DFT results

According to r2SCAN+D3(BJ), HfWTiN3 [P-3m1, #164] has a ΔH_f of -1.3 eV atom⁻¹.

At the r2SCAN level, CsRbS [F-43m, #216] shows a ΔH_f of -1.2 eV atom⁻¹.

At the PET-OMAD-S (machine-learned potential) level, LuSc2InN4 [I4/mmm] shows a minimum optical phonon frequency ω_min at the Γ point (imaginary modes negative) of 150.1 1/cm, an average lattice thermal conductivity at room temperature of 11.02 W/mK, a basal-plane (⊥ c) lattice thermal conductivity at room temperature of 11.44 W/mK, a κ_L,c(300 K) of 10.16 W/mK and an average lattice thermal conductivity of the isotopically pure crystal at room temperature of 11.02 W/mK.

At the SevenNet-0 (machine-learned potential) level, MgCd2BeS4 [Pm, #6] shows a G_Hill of 20.05 GPa, a Young's modulus (Voigt–Reuss–Hill average) of 53.84 GPa, a Voigt-Reuss-Hill Poisson ratio ν_VRH of 0.343, a polycrystalline longitudinal sound velocity of 4.812 km s⁻¹, a v_t (polycrystal) of 2.355 km s⁻¹ and a Θ_D (elastic) of 280.3 K.

At the r2SCAN level, Cd7STe6 [R-3m] shows a density of 6.974 g/cm3, an average nearest-neighbor distance ⟨d_NN⟩ of 2.981 Å, a unit cell dimension a of 4.229 Å, a c of 73.06 Å and an avg. NN distance at the Cd site (6 neighbors) of 3.000 Å.

According to PET-OMat-S (machine-learned potential), TiNb2Ru3 [P4/mmm, #123] has a C44 of 70.75 GPa, a Voigt-Reuss-Hill Poisson ratio ν_VRH of 0.358, a polycrystalline longitudinal sound velocity of 5.715 km s⁻¹, a v_t (polycrystal) of 2.689 km s⁻¹ and a Θ_D (elastic) of 360.8 K.

According to r2SCAN, NaBSiS4 [I-4, #82] has a density of 2.244 g/cm3, an average nearest-neighbor distance ⟨d_NN⟩ of 2.079 Å, a unit cell dimension a of 5.897 Å, a c of 8.093 Å and an avg. NN distance at the Na site (4 neighbors) of 2.676 Å.

At the MACE-MPA-0 (machine-learned potential) level, ScNiGe [Pnma, #62] shows a ΔH_f of -0.8 eV atom⁻¹.